r2SCAN on HSE06 geometries run on 4H-SiC, vacancy on the Si sublattice neighboring H in an interstitial position, 4H polytype, charge -2, spin 1/2, on the quasi-cubic site of Si, about C1 symmetry finished: net spin magnetization summed over all C sites = 0.94 electrons, net spin magnetization summed over all H sites = 0.02 electrons, net spin magnetization summed over all Si sites = 0.04 electrons
PBEsol on HSE06 geometries run on diamond cubic Si (#227), C at a substitutional site neighboring Zn at a substitutional site, charge -1, spin 1/2, about Cs symmetry finished: net spin magnetization summed over all C sites = 0.01 electrons, net spin magnetization summed over all Si sites = 0.90 electrons, net spin magnetization summed over all Zn sites = 0.09 electrons